DFT results

Calculations on Mo₁₀ScLa [I4/mmm] with DFT (LDA) yield a density of states within about 0.4 eV of the Fermi level of 0.759 states/eV per atom.
Calculations on Hf₆Se₅S [P6̄2m] with DFT-PBEsol yield a longitudinal speed of sound in a polycrystal of 4.787 km/s, a transverse speed of sound in a polycrystal of 2.803 km/s and an elastic Debye temperature of 351.1 K.